Relaxed structures from a DFT study of Ir on Ti's site at the top of the slip by 1/3[-12-10] on (10-10) in Ti (P63/mmc)

They can include metastable forms and reference structures, such as a clean host or a free molecule. Learned potentials proposed many of the starting structures, and made any amorphous part.

A guest at one site (IrTi143, net moment 2.5 μB), relaxed in r2SCAN with the slip held:
144
Lattice="5.8718 -9.2776 0 5.8718 9.2776 0 0.4404 0 23.0666" pbc="T T T"
Ti 5.868 -5.799 0.784
Ti 2.934 -1.158 0.777
Ti 5.877 -1.16 0.784
Ti 8.806 -1.161 0.777
Ti 2.938 3.479 0.79
Ti 5.865 3.479 0.786
Ti 8.81 3.479 0.782
Ti 5.877 8.118 0.784
Ti 4.404 -3.471 1.653
Ti 7.342 -3.49 1.659
Ti 1.471 1.171 1.659
Ti 4.401 1.159 1.658
Ti 7.34 1.161 1.65
Ti 10.275 1.152 1.653
Ti 4.401 5.799 1.658
Ti 7.34 5.797 1.65
Ti 4.403 -5.799 3.312
Ti 1.48 -1.156 3.315
Ti 7.352 -1.163 3.315
Ti 10.276 -1.171 3.338
Ti 4.404 -1.149 3.338
Ti 4.395 3.479 3.336
Ti 7.336 3.479 3.328
Ti 7.33 -5.799 3.36
Ti 5.867 -8.118 4.209
Ti 2.941 -3.476 4.211
Ti 5.867 -3.479 4.209
Ti 8.798 -3.499 4.236
Ti 2.926 1.18 4.236
Ti 5.881 1.161 4.21
Ti 8.813 1.156 4.211
Ti 5.881 5.798 4.21
Ti 5.828 -5.799 5.825
Ti 5.907 -1.187 5.847
Ti 8.785 3.479 5.843
Ti 5.907 8.145 5.847
Ti 2.937 -1.153 5.853
Ti 8.809 -1.167 5.853
Ti 5.844 3.479 5.872
Ti 2.958 3.479 5.959
Ti 4.379 -3.476 6.782
Ti 7.344 -3.537 6.828
Ti 4.434 1.124 6.764
Ti 1.473 1.217 6.828
Ti 7.33 1.156 6.765
Ti 10.251 1.157 6.782
Ti 4.434 5.835 6.764
Ti 7.33 5.802 6.765
Ir 6.922 -5.799 8.322
Ti 7.439 -1.183 8.306
Ti 1.567 -1.137 8.306
Ti 7.355 3.479 8.327
Ti 4.415 -5.799 8.351
Ti 4.528 -1.171 8.371
Ti 10.4 -1.148 8.371
Ti 4.349 3.479 8.352
Ti 8.805 -3.477 9.267
Ti 2.933 1.158 9.267
Ti 5.881 -8.091 9.445
Ti 2.937 -3.483 9.353
Ti 5.881 -3.506 9.445
Ti 5.864 1.205 9.415
Ti 8.809 1.163 9.353
Ti 5.864 5.753 9.415
Ti 7.761 -5.799 10.797
Ti 4.862 -5.799 11.028
Ti 7.746 -1.175 10.96
Ti 10.721 -1.171 11.031
Ti 1.874 -1.144 10.96
Ti 4.849 -1.149 11.031
Ti 7.794 3.479 10.982
Ti 4.893 3.479 11.065
Ti 3.375 -3.473 12.029
Ti 9.224 -3.512 11.965
Ti 3.352 1.193 11.965
Ti 9.246 1.154 12.029
Ti 6.323 -8.105 12.075
Ti 6.323 -3.492 12.075
Ti 6.327 1.16 12.068
Ti 6.327 5.798 12.068
Ti 6.331 -5.799 13.616
Ti 6.315 -1.16 13.616
Ti 9.238 -1.179 13.578
Ti 3.366 -1.141 13.578
Ti 3.348 3.479 13.588
Ti 6.331 3.479 13.642
Ti 9.253 3.479 13.605
Ti 6.315 8.118 13.616
Ti 4.839 -3.476 14.544
Ti 7.784 -3.478 14.544
Ti 1.912 1.159 14.544
Ti 4.837 1.17 14.522
Ti 10.71 1.156 14.544
Ti 4.837 5.788 14.522
Ti 7.789 1.158 14.55
Ti 7.789 5.8 14.55
Ti 4.846 -5.799 16.18
Ti 7.783 -5.799 16.182
Ti 1.913 -1.158 16.181
Ti 4.837 -1.153 16.169
Ti 7.785 -1.161 16.181
Ti 10.709 -1.167 16.169
Ti 4.836 3.479 16.177
Ti 7.789 3.479 16.19
Ti 6.311 -8.121 17.07
Ti 3.379 -3.479 17.079
Ti 6.311 -3.476 17.07
Ti 9.249 -3.48 17.075
Ti 3.377 1.161 17.075
Ti 6.31 1.161 17.062
Ti 9.251 1.159 17.079
Ti 6.31 5.797 17.062
Ti 6.312 -5.799 18.743
Ti 3.377 -1.158 18.745
Ti 6.311 -1.157 18.741
Ti 9.249 -1.161 18.745
Ti 3.376 3.479 18.748
Ti 6.31 3.479 18.743
Ti 6.311 8.115 18.741
Ti 9.251 3.479 18.751
Ti 4.846 -3.477 19.62
Ti 7.779 -3.48 19.618
Ti 1.908 1.16 19.618
Ti 4.844 1.16 19.618
Ti 7.779 1.161 19.617
Ti 10.718 1.158 19.62
Ti 4.844 5.799 19.618
Ti 7.779 5.797 19.617
Ti 4.847 -5.799 21.301
Ti 7.778 -5.799 21.305
Ti 1.909 -1.16 21.297
Ti 4.845 -1.159 21.302
Ti 7.78 -1.159 21.297
Ti 10.717 -1.161 21.302
Ti 4.844 3.479 21.3
Ti 7.778 3.479 21.303
Ti 6.314 -8.119 22.169
Ti 3.377 -3.479 22.163
Ti 6.314 -3.478 22.169
Ti 9.248 -3.482 22.167
Ti 3.376 1.163 22.167
Ti 6.311 1.16 22.167
Ti 9.248 1.16 22.163
Ti 6.311 5.798 22.167

A guest at one site (IrTi143, net moment 0.1 μB), relaxed in r2SCAN with the slip held:
144
Lattice="5.8718 -9.2776 0 5.8718 9.2776 0 0.4404 0 23.0666" pbc="T T T"
Ti 5.863 -5.799 0.71
Ti 8.808 -1.214 0.746
Ti 2.936 -1.105 0.746
Ti 5.881 3.479 0.71
Ti 5.872 -1.16 0.792
Ti 8.808 3.479 0.757
Ti 5.872 8.118 0.792
Ir 2.934 3.479 1.223
Ti 4.398 -3.48 1.635
Ti 7.341 -3.49 1.586
Ti 1.469 1.171 1.586
Ti 4.403 1.171 1.584
Ti 7.346 1.161 1.635
Ti 10.269 1.161 1.635
Ti 4.403 5.787 1.584
Ti 7.346 5.797 1.635
Ti 4.412 -5.799 3.28
Ti 7.343 -5.799 3.344
Ti 7.347 -1.171 3.299
Ti 10.269 -1.172 3.298
Ti 1.475 -1.148 3.299
Ti 4.397 -1.147 3.298
Ti 4.4 3.479 3.341
Ti 7.332 3.479 3.282
Ti 5.861 -8.121 4.179
Ti 2.937 -3.486 4.191
Ti 5.861 -3.476 4.179
Ti 8.808 -3.477 4.202
Ti 2.936 1.157 4.202
Ti 5.881 1.157 4.179
Ti 8.809 1.167 4.191
Ti 5.881 5.801 4.179
Ti 5.854 -5.799 5.822
Ti 2.937 -1.159 5.83
Ti 5.871 -1.159 5.827
Ti 8.809 -1.161 5.83
Ti 2.936 3.479 5.826
Ti 5.888 3.479 5.823
Ti 8.808 3.479 5.833
Ti 5.871 8.117 5.827
Ti 7.336 -3.484 6.75
Ti 1.465 1.164 6.75
Ti 4.405 -3.475 6.766
Ti 4.406 1.165 6.755
Ti 7.339 1.156 6.762
Ti 10.277 1.156 6.766
Ti 4.406 5.793 6.755
Ti 7.339 5.802 6.762
Ti 4.406 -5.799 8.337
Ti 7.336 -5.799 8.325
Ti 1.466 -1.156 8.325
Ti 4.407 -1.155 8.336
Ti 7.338 -1.163 8.325
Ti 10.279 -1.164 8.336
Ti 4.407 3.479 8.341
Ti 7.337 3.479 8.328
Ti 5.876 -8.118 9.386
Ti 2.934 -3.479 9.372
Ti 5.876 -3.479 9.386
Ti 8.803 -3.481 9.364
Ti 2.931 1.162 9.364
Ti 5.873 1.16 9.386
Ti 8.806 1.159 9.372
Ti 5.873 5.798 9.386
Ti 4.846 -5.799 11.012
Ti 7.777 -5.799 10.991
Ti 1.906 -1.157 10.993
Ti 4.846 -1.159 11.01
Ti 7.777 -1.162 10.993
Ti 10.718 -1.16 11.01
Ti 4.849 3.479 11.013
Ti 7.778 3.479 10.997
Ti 3.374 -3.48 12.043
Ti 9.247 -3.482 12.043
Ti 3.375 1.162 12.043
Ti 9.246 1.16 12.043
Ti 6.314 -8.119 12.054
Ti 6.314 -3.478 12.054
Ti 6.314 1.158 12.055
Ti 6.314 5.8 12.055
Ti 6.315 -5.799 13.619
Ti 3.375 -1.159 13.614
Ti 6.313 -1.159 13.624
Ti 9.247 -1.161 13.614
Ti 3.374 3.479 13.625
Ti 6.313 3.479 13.62
Ti 9.247 3.479 13.622
Ti 6.313 8.118 13.624
Ti 4.846 -3.478 14.55
Ti 10.718 1.159 14.55
Ti 7.781 -3.48 14.557
Ti 1.909 1.161 14.557
Ti 4.844 1.162 14.555
Ti 7.778 1.159 14.552
Ti 4.844 5.796 14.555
Ti 7.778 5.799 14.552
Ti 4.851 -5.799 16.191
Ti 7.775 -5.799 16.201
Ti 1.914 -1.159 16.192
Ti 4.839 -1.159 16.19
Ti 7.785 -1.161 16.192
Ti 10.711 -1.161 16.19
Ti 4.85 3.479 16.201
Ti 7.773 3.479 16.193
Ti 6.315 -8.126 17.086
Ti 3.377 -3.481 17.074
Ti 6.315 -3.471 17.086
Ti 9.249 -3.497 17.089
Ti 3.377 1.177 17.089
Ti 6.309 1.152 17.086
Ti 9.248 1.162 17.074
Ti 6.309 5.806 17.086
Ti 9.248 -1.171 18.732
Ti 3.377 -1.149 18.732
Ti 6.309 -5.799 18.755
Ti 6.312 -1.16 18.783
Ti 3.377 3.479 18.8
Ti 6.315 3.479 18.755
Ti 9.248 3.479 18.752
Ti 6.312 8.118 18.783
Ti 4.834 -3.468 19.612
Ti 7.79 -3.502 19.64
Ti 7.79 1.148 19.611
Ti 10.706 1.148 19.612
Ti 1.918 1.183 19.64
Ti 4.835 1.183 19.641
Ti 4.835 5.775 19.641
Ti 7.79 5.81 19.611
Ti 4.85 -5.799 21.282
Ti 7.814 -1.196 21.303
Ti 10.682 -1.196 21.303
Ti 1.942 -1.124 21.303
Ti 4.81 -1.123 21.303
Ti 7.775 3.479 21.282
Ti 7.746 -5.799 21.387
Ti 4.879 3.479 21.388
Ti 6.263 -8.156 22.137
Ti 3.376 -3.473 22.142
Ti 6.263 -3.441 22.137
Ti 6.361 1.122 22.137
Ti 9.248 1.153 22.142
Ti 6.361 5.836 22.137
Ti 9.248 -3.577 22.252
Ti 3.376 1.258 22.252

A guest at one site (IrTi143), relaxed in r2SCAN with the slip held:
144
Lattice="5.8718 -9.2776 0 5.8718 9.2776 0 0.4404 0 23.0666" pbc="T T T"
Ti 5.86 -5.799 0.706
Ti 8.808 -1.214 0.739
Ti 2.936 -1.106 0.739
Ti 5.889 3.479 0.707
Ti 5.873 -1.159 0.788
Ti 8.808 3.479 0.752
Ti 5.873 8.118 0.788
Ir 2.932 3.479 1.212
Ti 4.396 -3.478 1.626
Ti 7.344 -3.493 1.579
Ti 1.472 1.174 1.579
Ti 4.4 1.176 1.573
Ti 7.348 1.159 1.63
Ti 10.268 1.159 1.626
Ti 4.4 5.782 1.573
Ti 7.348 5.799 1.63
Ti 4.412 -5.799 3.27
Ti 7.344 -5.799 3.343
Ti 7.35 -1.172 3.297
Ti 10.266 -1.173 3.286
Ti 1.478 -1.147 3.297
Ti 4.394 -1.146 3.286
Ti 4.397 3.479 3.332
Ti 7.333 3.479 3.279
Ti 5.857 -8.122 4.166
Ti 2.941 -3.487 4.188
Ti 5.857 -3.475 4.166
Ti 8.812 -3.477 4.198
Ti 2.94 1.158 4.198
Ti 5.878 1.157 4.165
Ti 8.812 1.167 4.188
Ti 5.878 5.801 4.165
Ti 5.849 -5.799 5.809
Ti 2.941 -1.158 5.829
Ti 5.867 -1.159 5.815
Ti 8.813 -1.162 5.829
Ti 2.94 3.479 5.828
Ti 5.886 3.479 5.81
Ti 8.813 3.479 5.835
Ti 5.867 8.117 5.815
Ti 7.327 -3.484 6.727
Ti 1.455 1.164 6.727
Ti 7.331 1.156 6.74
Ti 7.331 5.802 6.74
Ti 4.414 -3.474 6.769
Ti 4.416 1.166 6.758
Ti 10.285 1.155 6.769
Ti 4.416 5.792 6.758
Ti 7.327 -5.799 8.292
Ti 1.458 -1.156 8.291
Ti 7.33 -1.163 8.291
Ti 7.328 3.479 8.294
Ti 4.414 -5.799 8.357
Ti 4.415 -1.154 8.357
Ti 10.287 -1.165 8.357
Ti 4.416 3.479 8.364
Ti 2.92 -3.478 9.323
Ti 8.787 -3.482 9.313
Ti 2.915 1.162 9.313
Ti 8.791 1.159 9.323
Ti 5.891 -8.119 9.421
Ti 5.891 -3.478 9.421
Ti 5.889 1.16 9.424
Ti 5.889 5.798 9.424
Ti 7.763 -5.799 10.942
Ti 1.89 -1.157 10.943
Ti 7.762 -1.162 10.943
Ti 7.762 3.479 10.947
Ti 4.861 -5.799 11.048
Ti 4.862 -1.16 11.048
Ti 10.734 -1.159 11.048
Ti 4.865 3.479 11.053
Ti 3.365 -3.479 12.01
Ti 9.239 -3.482 12.008
Ti 3.367 1.162 12.008
Ti 9.236 1.16 12.01
Ti 6.323 -8.119 12.075
Ti 6.323 -3.478 12.075
Ti 6.322 1.158 12.077
Ti 6.322 5.8 12.077
Ti 6.323 -5.799 13.628
Ti 3.366 -1.157 13.598
Ti 6.322 -1.16 13.633
Ti 9.238 -1.162 13.598
Ti 3.366 3.479 13.609
Ti 6.323 3.479 13.63
Ti 9.238 3.479 13.606
Ti 6.322 8.118 13.633
Ti 4.842 -3.478 14.536
Ti 4.841 1.163 14.543
Ti 10.713 1.158 14.536
Ti 4.841 5.796 14.543
Ti 7.784 -3.481 14.557
Ti 1.912 1.162 14.557
Ti 7.783 1.158 14.553
Ti 7.783 5.8 14.553
Ti 4.848 -5.799 16.181
Ti 7.779 -5.799 16.203
Ti 1.917 -1.159 16.192
Ti 4.835 -1.16 16.181
Ti 7.789 -1.16 16.192
Ti 10.707 -1.16 16.181
Ti 4.845 3.479 16.193
Ti 7.777 3.479 16.193
Ti 6.314 -8.125 17.076
Ti 3.379 -3.482 17.073
Ti 6.314 -3.472 17.076
Ti 9.25 -3.496 17.086
Ti 3.379 1.177 17.086
Ti 6.306 1.152 17.077
Ti 9.251 1.162 17.073
Ti 6.306 5.806 17.077
Ti 6.306 -5.799 18.749
Ti 9.25 -1.173 18.73
Ti 3.378 -1.146 18.73
Ti 9.249 3.479 18.749
Ti 6.31 -1.16 18.776
Ti 3.377 3.479 18.797
Ti 6.316 3.479 18.751
Ti 6.31 8.118 18.776
Ti 4.834 -3.467 19.606
Ti 7.787 -3.504 19.634
Ti 7.79 1.147 19.603
Ti 10.706 1.147 19.606
Ti 1.915 1.184 19.634
Ti 4.837 1.185 19.637
Ti 4.837 5.773 19.637
Ti 7.79 5.811 19.603
Ti 4.853 -5.799 21.276
Ti 7.812 -1.193 21.296
Ti 10.684 -1.194 21.298
Ti 1.941 -1.126 21.296
Ti 4.812 -1.126 21.298
Ti 7.772 3.479 21.274
Ti 7.749 -5.799 21.387
Ti 4.875 3.479 21.393
Ti 6.265 -8.156 22.131
Ti 3.376 -3.476 22.135
Ti 6.265 -3.441 22.131
Ti 6.362 1.123 22.131
Ti 9.248 1.156 22.135
Ti 6.362 5.835 22.131
Ti 9.246 -3.566 22.236
Ti 3.375 1.247 22.236

A guest at one site (IrTi143, net moment 0.1 μB), relaxed in r2SCAN with the slip held:
144
Lattice="5.8718 -9.2776 0 5.8718 9.2776 0 0.4404 0 23.0666" pbc="T T T"
Ti 5.871 -5.809 0.809
Ti 2.937 -1.153 0.804
Ti 5.877 -1.171 0.787
Ti 8.802 -1.171 0.783
Ti 2.937 3.472 0.804
Ti 5.877 3.491 0.787
Ti 8.802 3.491 0.783
Ti 5.871 8.129 0.809
Ti 1.474 1.16 1.646
Ti 4.403 -3.481 1.65
Ti 7.341 -3.486 1.676
Ti 4.437 1.16 1.654
Ti 7.34 1.16 1.651
Ti 10.235 1.16 1.655
Ti 4.403 5.8 1.65
Ti 7.341 5.806 1.676
Ti 4.385 -5.783 3.333
Ti 4.416 -1.176 3.328
Ti 10.257 -1.175 3.333
Ti 7.344 -1.141 3.336
Ti 4.416 3.496 3.328
Ti 7.344 3.46 3.336
Ti 7.342 -5.8 3.357
Ti 1.47 -1.159 3.357
Ti 5.838 -8.118 4.12
Ti 2.97 1.16 4.143
Ti 2.929 -3.485 4.23
Ti 5.879 -3.473 4.219
Ti 8.801 -3.474 4.23
Ti 5.857 1.16 4.247
Ti 5.879 5.792 4.219
Ti 8.821 1.16 4.264
Ti 5.819 -5.796 5.862
Ti 3.004 -1.184 5.892
Ti 5.882 -1.151 5.874
Ti 8.783 -1.147 5.892
Ti 3.004 3.504 5.892
Ti 5.882 3.47 5.874
Ti 8.783 3.467 5.892
Ti 5.819 8.116 5.862
Ir 1.469 1.16 6.137
Ti 7.321 -3.608 6.821
Ti 4.422 -3.493 6.768
Ti 7.315 1.16 6.808
Ti 4.422 5.813 6.768
Ti 7.321 5.927 6.821
Ti 4.353 1.16 6.909
Ti 10.349 1.16 6.901
Ti 7.314 -6.197 8.13
Ti 1.442 -0.762 8.13
Ti 7.334 -1.217 8.312
Ti 7.334 3.537 8.312
Ti 4.406 -5.764 8.418
Ti 4.434 -1.196 8.393
Ti 10.278 -1.195 8.418
Ti 4.434 3.516 8.393
Ti 8.78 -3.518 9.287
Ti 2.908 -3.441 9.287
Ti 8.784 1.16 9.313
Ti 3.018 1.16 9.408
Ti 5.761 -8.118 9.492
Ti 5.905 -3.519 9.464
Ti 5.913 1.16 9.452
Ti 5.905 5.839 9.464
Ti 7.75 -5.833 10.875
Ti 7.75 -1.176 10.946
Ti 1.878 -1.125 10.875
Ti 7.75 3.495 10.946
Ti 4.87 -5.817 11.113
Ti 4.879 -1.169 11.086
Ti 10.742 -1.141 11.113
Ti 4.879 3.489 11.086
Ti 3.357 -3.454 11.976
Ti 9.229 -3.504 11.976
Ti 9.216 1.16 12.011
Ti 6.344 -8.118 12.097
Ti 6.336 -3.493 12.098
Ti 3.361 1.16 12.069
Ti 6.318 1.16 12.099
Ti 6.336 5.812 12.098
Ti 3.355 -1.169 13.623
Ti 6.321 -1.16 13.646
Ti 9.228 -1.168 13.605
Ti 3.355 3.488 13.623
Ti 6.321 3.48 13.646
Ti 9.228 3.487 13.605
Ti 6.345 -5.806 13.652
Ti 6.345 8.125 13.652
Ti 4.842 -3.484 14.534
Ti 10.706 1.16 14.533
Ti 4.842 5.804 14.534
Ti 7.783 -3.475 14.567
Ti 1.919 1.16 14.588
Ti 4.838 1.16 14.559
Ti 7.786 1.16 14.566
Ti 7.783 5.794 14.567
Ti 4.839 -5.799 16.186
Ti 7.786 -5.796 16.213
Ti 1.915 -1.162 16.213
Ti 4.839 -1.165 16.19
Ti 7.784 -1.159 16.204
Ti 10.711 -1.159 16.186
Ti 4.839 3.484 16.19
Ti 7.784 3.478 16.204
Ti 6.305 -8.118 17.08
Ti 3.38 -3.479 17.089
Ti 6.309 -3.481 17.081
Ti 9.252 -3.479 17.089
Ti 3.383 1.16 17.101
Ti 6.308 1.16 17.081
Ti 9.252 1.16 17.09
Ti 6.309 5.8 17.081
Ti 6.309 -5.8 18.76
Ti 3.38 -1.162 18.767
Ti 6.31 -1.161 18.758
Ti 9.25 -1.161 18.761
Ti 3.38 3.481 18.767
Ti 6.31 3.48 18.758
Ti 9.25 3.48 18.761
Ti 6.309 8.119 18.76
Ti 4.846 -3.48 19.631
Ti 7.778 -3.483 19.63
Ti 1.908 1.16 19.626
Ti 4.847 1.16 19.636
Ti 7.78 1.16 19.624
Ti 10.714 1.16 19.634
Ti 4.846 5.799 19.631
Ti 7.778 5.803 19.63
Ti 4.843 -5.795 21.318
Ti 7.779 -5.803 21.318
Ti 1.907 -1.155 21.318
Ti 4.847 -1.165 21.318
Ti 7.779 -1.161 21.308
Ti 10.715 -1.163 21.318
Ti 4.847 3.484 21.318
Ti 7.779 3.48 21.308
Ti 6.307 -8.118 22.172
Ti 3.371 -3.473 22.176
Ti 6.317 -3.486 22.181
Ti 9.243 -3.485 22.176
Ti 3.382 1.16 22.171
Ti 6.313 1.16 22.175
Ti 9.247 1.16 22.172
Ti 6.317 5.805 22.181

A guest at one site (IrTi143, net moment 0.4 μB), relaxed in r2SCAN with the slip held:
144
Lattice="5.8718 -9.2776 0 5.8718 9.2776 0 0.4404 0 23.0666" pbc="T T T"
Ti 5.871 -5.799 0.792
Ti 2.932 -1.158 0.784
Ti 5.872 -1.162 0.779
Ti 8.804 -1.161 0.784
Ti 2.937 3.479 0.782
Ti 5.873 3.479 0.78
Ti 8.812 3.479 0.781
Ti 5.872 8.12 0.779
Ti 4.406 1.154 1.65
Ti 4.406 5.804 1.65
Ti 4.402 -3.479 1.656
Ti 7.338 -3.486 1.657
Ti 1.466 1.167 1.657
Ti 7.341 1.158 1.652
Ti 10.274 1.16 1.656
Ti 7.341 5.8 1.652
Ti 4.407 -5.799 3.338
Ti 1.459 -1.155 3.324
Ti 4.402 -1.169 3.334
Ti 7.33 -1.164 3.324
Ti 10.274 -1.15 3.334
Ti 4.405 3.479 3.309
Ti 7.351 3.479 3.323
Ti 7.347 -5.799 3.356
Ti 5.878 -8.107 4.223
Ti 2.923 -3.472 4.221
Ti 5.878 -3.49 4.223
Ti 8.818 -3.474 4.209
Ti 2.946 1.155 4.209
Ti 5.869 1.165 4.211
Ti 8.794 1.153 4.221
Ti 5.869 5.793 4.211
Ti 5.861 -1.139 5.847
Ti 2.999 3.479 5.825
Ti 5.861 8.097 5.847
Ti 5.844 -5.799 5.924
Ti 8.78 -1.19 5.874
Ti 2.908 -1.129 5.874
Ti 5.897 3.479 5.857
Ti 8.825 3.479 5.867
Ti 7.306 -3.504 6.789
Ti 4.397 -3.437 6.763
Ti 10.269 1.117 6.763
Ti 1.434 1.185 6.789
Ti 4.432 1.171 6.807
Ti 7.352 1.151 6.793
Ti 4.432 5.788 6.807
Ti 7.352 5.807 6.793
Ir 7.827 -5.799 8.169
Ti 4.391 -5.799 8.304
Ti 7.304 3.479 8.345
Ti 4.315 -1.167 8.377
Ti 7.211 -1.217 8.356
Ti 10.187 -1.152 8.377
Ti 1.34 -1.102 8.356
Ti 4.404 3.479 8.396
Ti 5.906 -7.91 9.323
Ti 5.906 -3.687 9.323
Ti 8.79 -3.43 9.345
Ti 2.918 1.111 9.345
Ti 2.944 -3.524 9.381
Ti 5.848 1.137 9.418
Ti 8.816 1.204 9.381
Ti 5.848 5.821 9.418
Ti 7.69 -5.799 10.807
Ti 1.94 -1.161 11.003
Ti 4.866 -1.165 11.015
Ti 7.812 -1.159 11.003
Ti 10.738 -1.155 11.015
Ti 7.758 3.479 11.01
Ti 4.779 -5.799 11.055
Ti 4.913 3.479 11.093
Ti 6.317 -8.109 12.006
Ti 3.364 -3.471 12.045
Ti 6.317 -3.488 12.006
Ti 9.236 -3.507 11.995
Ti 3.364 1.188 11.995
Ti 9.236 1.152 12.045
Ti 6.331 1.151 12.068
Ti 6.331 5.807 12.068
Ti 6.333 -5.799 13.598
Ti 3.38 -1.151 13.607
Ti 6.317 -1.168 13.613
Ti 9.252 -1.168 13.607
Ti 3.351 3.479 13.606
Ti 6.322 3.479 13.64
Ti 9.225 3.479 13.63
Ti 6.317 8.126 13.613
Ti 4.848 -3.489 14.523
Ti 7.784 -3.477 14.529
Ti 1.912 1.158 14.529
Ti 4.841 1.164 14.526
Ti 10.72 1.17 14.523
Ti 4.841 5.794 14.526
Ti 7.777 1.151 14.557
Ti 7.777 5.807 14.557
Ti 4.847 -5.799 16.18
Ti 7.778 -5.799 16.172
Ti 1.91 -1.153 16.186
Ti 4.845 -1.159 16.169
Ti 7.782 -1.167 16.186
Ti 10.717 -1.16 16.169
Ti 4.838 3.479 16.18
Ti 7.781 3.479 16.196
Ti 6.311 -8.118 17.067
Ti 3.38 -3.477 17.069
Ti 6.311 -3.479 17.067
Ti 9.249 -3.48 17.068
Ti 3.377 1.161 17.068
Ti 6.309 1.16 17.069
Ti 9.252 1.158 17.069
Ti 6.309 5.798 17.069
Ti 6.314 -5.799 18.743
Ti 3.379 -1.159 18.744
Ti 6.31 -1.16 18.743
Ti 9.251 -1.161 18.744
Ti 3.374 3.479 18.744
Ti 6.309 3.479 18.748
Ti 9.251 3.479 18.746
Ti 6.31 8.119 18.743
Ti 4.845 -3.479 19.617
Ti 7.78 -3.478 19.615
Ti 1.908 1.159 19.615
Ti 4.843 1.16 19.618
Ti 7.781 1.16 19.614
Ti 10.717 1.16 19.617
Ti 4.843 5.798 19.618
Ti 7.781 5.798 19.614
Ti 4.844 -5.799 21.301
Ti 7.781 -5.799 21.301
Ti 1.907 -1.16 21.298
Ti 4.845 -1.16 21.301
Ti 7.779 -1.16 21.298
Ti 10.717 -1.159 21.301
Ti 4.843 3.479 21.302
Ti 7.782 3.479 21.3
Ti 6.313 -8.115 22.167
Ti 3.376 -3.478 22.166
Ti 6.313 -3.482 22.167
Ti 9.247 -3.478 22.165
Ti 3.375 1.159 22.165
Ti 6.313 1.159 22.163
Ti 9.248 1.159 22.166
Ti 6.313 5.799 22.163
